At the DFT-r2SCAN level, cubic LiCa3SiS3 (I-43m) shows a magnetization M of 0.00 Bohr magnetons per atom.

According to DFT-PBEsol, Sc2Zr3MoN6 (C2/m) has a compression modulus of 262 GPa.

At the r²SCAN+rVV10 level, monoclinic Ca3CdZnAs2S2 (P2/m) shows a ρ_calc of 4.18 g/cm^3, an energy relative to the most stable decomposition products of 30 meV atom⁻¹ and a cohesive energy of 3.94 eV atom⁻¹.

According to r²SCAN+rVV10, tetragonal LiTh2I3 (I4/mmm) has an atomic volume of 32.6 Å3/atom.